Calculations on a substitutional In impurity at the Zn site (In_{Zn}) in a sheet of SnZnSSe (1-in-9 replacement) with AM05 (remark: doubtful) yield a net spin magnetic moment per cell of 0.500 μB and a max. atomic spin moment m_s of 0.075 μB.
Calculations on neutral antisite Se on the Na sublattice (Se_{Na}) (site 1 of 4) in Na4MgSi2Se6 (space group #5) (26-site supercell, all Δμ = 0 relative to the elemental phases) with LDA (remark: doubtful: it includes the strain energy of another functional's geometry) yield a formation energy E_f of 3.42 eV.
With RS-DDH, we obtain for a neutral H vacancy in K2LiAlH6 (space group Fm-3m) (40-atom cell) (remark: doubtful) a calculated largest gap near E_F of 1.878 eV.
With PBEsol, we obtain for Ta4W4Mo3 (space group #12) a B_0 of 271 GPa.
Calculations on a neutral C vacancy (V_{C}) (site 2 of 5) in Zr2Nb2WC5 (space group #8) (30 atoms/cell) with LDA yield a N(E) within ~0.4 eV of E_F of 0.306 states/eV per atom.
With r²SCAN, we obtain for O substituting for P in Ba2MgP2 (space group Ibam) (1 in 12) an a of 6.959 Å, a lattice parameter b of 13.05 Å, a lattice parameter c of 6.453 Å, a ⟨d_NN⟩ (dopant site, 2-fold coordination) of 2.034 Å and a volumetric strain based on volume per atom of -2.623 %.
With PBEsol, we obtain for NbMo3 (space group #225) a lowest Γ-point phonon frequency excluding acoustic modes (imaginary reported as negative) of 217.2 cm^-1.
Calculations on neutral antisite Sn on the Mg sublattice (Sn_{Mg}) in Mg3RuRh2Sn3 (space group #189) (27 atoms/cell) with r²SCAN yield a mean outward displacement of first-shell atoms from the defect site of 0.007 Å and a max. displacement of host atoms of 0.106 Å.
With r²SCAN+rVV10, we obtain for MgInAl (space group #129) a N(E) within ~0.2 eV of E_F of 0.447 states/eV per atom.
With r²SCAN, we obtain for BaSrSn2F12 (space group R-3m) a strong optical absorption onset E_onset at 10 μm⁻¹ of 7.014 eV, a spectral reflectance at 589 nm of 4.105 %, a RI at 589 nm of 1.508, an extinction coefficient at 589 nm of 0.000, a RI at 193 nm of 1.745 and an extinction coefficient at 193 nm of 0.031.
With PBEsol, we obtain for a (100) slab of Ta4Mo (space group #87) (14.6-Å-thick slab) a N(E) within ~0.2 eV of E_F of 0.985 states/eV per atom.
With r²SCAN, we obtain for Be2GeSiAs4 (space group #82) a B_0 of 81 GPa.
With PBEsol, we obtain for a (100) film of BaRuZnP (about 8 Å thick (on the ordered crystal's own axes), with Ni for the outermost Ru) an average nearest-neighbor distance ⟨d_NN⟩ of 2.532 Å, a thickness between the outermost atoms of 6.207 Å and a nearest-neighbour separation between a substitutional atom and the host film of 2.202 Å.
With r²SCAN, we obtain for MgLa2Y (space group #99) a N(E) within ~0.4 eV of E_F of 1.248 states/eV per atom.
Calculations on the (11-20) surface of MgPbSSe (space group P-6m2) (3.9 Å film) with HSE06@PBE yield a calculated band-gap energy of 2.75 eV.
Calculations on a (100) slab of AlB2P2As (space group #119) (8.6-Å-thick slab) with MVS yield a workfunction of 5.03 eV.
Calculations on FrCsMn2Br6 (space group #187) with Hartree-Fock (remark: not the ground state) yield a max. atomic spin moment m_s of 4.801 μB.
With r²SCAN, we obtain for Au5Cu2Ni2 (space group Imm2) a N(E) within ~0.4 eV of E_F of 0.651 states/eV per atom.
Calculations on a substitutional Li impurity at the Cu site (Li_{Cu}) (site 1 of 3) in gamma-cupric molybdate (1-in-6 replacement) with r²SCAN yield an a of 6.267 Å, a lattice parameter b of 8.018 Å, a lattice parameter c of 9.715 Å, a ⟨d_NN⟩ (dopant site, 4-fold coordination) of 2.033 Å and a volumetric strain based on volume per atom of -0.004 %.
Calculations on a substitutional I impurity at the Se site (I_{Se}) (site 4 of 7) in NbW3Se7Te (space group #156) (1-in-21 replacement) with optB86b-vdW (remark: doubtful: it includes the strain energy of another functional's geometry) yield an energy of substitution of 0.02 eV.
Calculations on TlHgInCl6 (space group P312) with PBEsol yield an atomic volume of 29.9 Å³ per atom.
With PBEsol, we obtain for a (010) slab of Y6C2NTe3 (thickness ≈ 11 Å, indexed as {11-20} in the underlying hexagonal cell) a N(E) within ~0.2 eV of E_F of 0.380 states/eV per atom.
With PBEsol, we obtain for a substitutional Fe impurity at the Ru site (Fe_{Ru}) in Ruddlesden–Popper SRO327 (space group #68) (1-in-8 replacement) a N(E) within ~0.4 eV of E_F of 0.407 states/eV per atom, a near-E_F spin polarization of -6.88 %, a net spin magnetic moment per cell of 18.19 μB and a max. atomic spin moment m_s of 3.445 μB.
Calculations on a substitutional Fe impurity at the Ni site (Fe_{Ni}) (site 2 of 3) in Co3Pd2Ni3 (space group #156) (Fe doping level: 16.7%) with r²SCAN yield a N(E) within ~0.4 eV of E_F of 0.977 states/eV per atom, a near-E_F spin polarization of -69.83 %, a net spin magnetic moment per cell of 19.15 μB and a max. atomic spin moment m_s of 3.006 μB.
Calculations on Nb substituting for Hf in a sheet of HfSHBr (1 in 9) with HSE06 (remark: doubtful: it includes the strain energy of another functional's geometry) yield an energy of substitution of 2.80 eV.
With HISS, we obtain for a neutral Sn vacancy (V_{Sn}) in Cd2SnGeAs4 (space group #121) (32 atoms/cell) a N(E) within ~0.4 eV of E_F of 0.297 states/eV per atom.
With rVV10, we obtain for Br substituting for Te (site 1 of 4) in TaMoSe2Te2 (space group P3m1) (1 in 12) an a of 3.542 Å, a lattice parameter c of 27.02 Å, a ⟨d_NN⟩ (dopant site, 3-fold coordination) of 2.666 Å and a volumetric strain based on volume per atom of -0.876 %.
Calculations on a (100) slab of YPtAu2 (space group #139) (8.1-Å-thick slab) with PBEsol yield a workfunction of 4.32 eV.
Calculations on Ge4S2SeTe (space group #160) with r²SCAN yield an electron effective mass of 0.26 m_0.
Calculations on a neutral Pd vacancy (V_{Pd}) (site 3 of 3) in Pd2Au3Cu (space group #12) (36-site supercell, all Δμ = 0 relative to the elemental phases) with HSE06 (remark: doubtful: it includes the strain energy of another functional's geometry) yield a formation energy E_f of 1.03 eV.
Calculations on a sheet of ZrS2 with LDA yield a conduction band minimum below the vacuum level of 5.51 eV.
With PET-MAD-S 1.6 (machine-learned potential), we obtain for a substitutional In impurity at the Sn site (In_{Sn}) (site 1 of 2) in Au4Hf2ZrSn4 (space group #42) (1-in-12 replacement) an energy of substitution of 0.18 eV.